Computed values

With hybrid DFT (HSE06), we obtain for WY3B7 (Cmcm, #63) (r2SCAN structure, axes a < c < b) a G/A (ballistic) across (111) of 0.112 ×10¹⁵ S/m².

Calculations on the deprotonation of [VO(OH)3] to [VO2(OH)2]⁻ and H⁺ in aqueous solution with r2SCAN-D4/SMD//B3LYP-D4 with 12 explicit outer waters (remark: the same calculation in ωB97M-V/SMD missed its lab check; the method's mean absolute error on like measurements is 2.6 log units) yield a pKa (25 °C) of 1.3.

With rev-vdW-DF2, we obtain for a 4-atom Mo cluster on a free monolayer of MoS2, with one top S in 16 missing (unreacted with the surface) (remark: the same calculation in r2SCAN+rVV10 missed its lab check; rests on an intact structure that is metastable against reacting with the surface; the flat form isn't level) an energy of the heaped or upright form less the flat-lying form of -0.13 eV.

With hybrid DFT (HSE06), we obtain for Ta on Ge's site in alpha-GeTe (R3m) (remark: a further charge may be stable; this method missed its lab check) a lowest stable defect charge state of 0.00 e.

Calculations on the reaction O-[C6H12BO2]* + MoCl5 → O-MoCl4* + [C6H12BO2]Cl at a full inhibitor layer of pinacolborane (bound by HBpin + H* → BC6H12O2* + H2; 2.8 per nm²) on amorphous SiO2 with 4.1 OH/nm² (1.45 nm² cell, gas at 10 Pa) with transition-state theory on HSE06-D3(BJ)//r2SCAN+rVV10 (remark: not checked against measurements; one patch of a glass that a learned potential made; the reference layer relaxed to a lower form; the slab has a lower form; with estimated vibrations) yield a log10(net TOF / s⁻¹) at 250 °C, without competing reactions of -15.7, a log10(net TOF / s⁻¹) at 400 °C, without competing reactions of -12.3 and a log10(net TOF / s⁻¹) at 550 °C, without competing reactions of -10.1.

Calculations on C on O's site next to Ti on Hf's site in monoclinic HfO2 (P21/c) (charge +4, at a 3-fold site of O, C1 symmetry, local vibrational mode: the 2nd highest of 3, mainly a stretch of O-C) with DFT (r2SCAN) (remark: its lab check passed, but had no case like this) yield a harmonic isotopic shift Δν relative to ¹²C on ¹³C labeling of the defect's C atom of -30.2 cm^-1 and a harmonic wavenumber shift Δν for ¹⁸O-for-¹⁶O substitution at one oxygen atom 1.34 Å from the defect's carbon of -17.1 cm^-1.

Calculations on Ti-alloyed polar Pca2₁ ZrO2 with Ti on 6.25% of cation sites (clamped to the polar phase's (111) plane at +1% biaxial strain, in its own lowest orientation, one quasi-random Zr30Ti2O64 cell) with DFT (PBEsol) (remark: not checked against measurements) yield an energy relative to the polar o-phase (Pca2_1) film of 0.0 meV per formula unit.

With DFT (r2SCAN), we obtain for an In atom (bonded to 5 O and 1 H; to 5 O without the defect; 2.01 Å from the defect) at an O vacancy holding one H (charge -1; as H on metal; the missing O was bonded to 3 In and 1 Ga; nearest metals In at 2.0 Å, Ga at 2.1 Å, In at 2.5 Å, In at 3.3 Å and In at 3.6 Å) in amorphous In-Ga oxide (In:Ga = 3:1) (remark: such values missed their lab check, which had only other elements; a learned potential made the glass; it may ionize in a larger cell; metals trap two of the electrons, and in HSE06 such forms are almost never as stable as charge +1; includes a lasting rearrangement of the glass) a ¹¹⁵In NQCC (C_Q) of -209 MHz and a quadrupolar asymmetry parameter η_Q of 0.67.

With PBE0-D3(BJ)//ωB97X-D3(BJ), we obtain for gaseous WCp⁻ (triplet, anion of: (cyclopentadienyl)tungsten) (remark: a ground state's spin is unsure) an E_el(quintet) − E_el(triplet) of 0.20 eV and an electronic energy of the septet relative to the triplet of 0.04 eV.

Calculations on the WClBr⁻ + Cl dissociation channel of electron attachment to an isolated WCl2Br molecule with ωB97M-V//ωB97X-D3(BJ) (remark: not checked against measurements; a ground state's spin is unsure) yield an E_th (thermochemical, 0 K) of 2.57 eV.

Calculations on the reaction Ir(Cp)* → Ir* + (Cp)* on Si-terminated IrSi(011) (axes b < a < c) with rev-vdW-DF2 (remark: a much lower path may exist; DFT didn't follow the whole path) yield a stretched Ir-C bond length in the TS geometry (bond breaking) of 2.09 angstrom, an imaginary frequency of the transition state (magnitude, rigid slab) of 125 cm^-1, a net Bader charge of the adsorbate at the transition state of -0.69 e and an E_ZPE(TS) − E_ZPE(IS) of -0.05 eV.

With PBEsol ΔSCF on r2SCAN+rVV10 geometries, we obtain for fluorinated bixbyite Y2O3(111), with 9.3 F per nm² (remark: its lab check passed, but had no case like this; one of several forms of this termination) an O 1s core ionization energy at an interior site around 4 Å deep (from the vacuum level, calibrated to one experimental peak) of 534.14 eV.

Calculations on the complex of Ti(CH3)I3 with Al(CH3)2I formed when TiI4 and Al(CH3)3 exchange ligands in the gas phase (singlet) with PBE0-D3(BJ)//ωB97X-D3(BJ) (remark: not checked against measurements) yield a H − H(separated reactants) at 298 K of -59.4 kJ/mol.

Calculations on K on Ga's site in wurtzite GaN (P63mc) (charge -2, no free-carrier scattering, 1e20 defects/cm³) with r2SCAN + T-matrix and Boltzmann transport (remark: this method missed its lab check on dopants that give free carriers; the defect's scattering is probably a little low) yield a phonon thermal conductivity normal to the c-axis at 300 K of 95.3 W/(m·K) and a phonon thermal conductivity parallel to the c-axis at T = 300 K of 92.6 W/(m·K).

Calculations on slip by 1/3[2-1-10] on (01-12) in alumina (R-3c, #167) (between atomic planes 1.35 Å apart) with LDA on r2SCAN geometries (remark: not checked against measurements; a relaxation didn't converge; the crystal came apart on this path, so it's no barrier to slip) yield an unstable stacking-fault energy, relaxed only along the normal of 4798 mJ/m².

Calculations on Pt_6 cluster on the clean AlN(10-10) surface (lowest form found, unreacted with the surface) with DFT (PBEsol) (remark: the same calculation in r2SCAN+rVV10 missed its lab check; a larger cell may hold a lower, longer shape) yield an E_b/n relative to isolated adatoms (positive = attractive) of 0.98 eV, a detachment energy of one atom to an isolated adatom of 1.61 eV, a per-atom energy with the bulk metal as zero of 0.96 eV, an E_frag (4 + 2 atoms, fragments adsorbed) of 2.23 eV and an E_frag (3 + 3 atoms, fragments adsorbed) of 2.48 eV.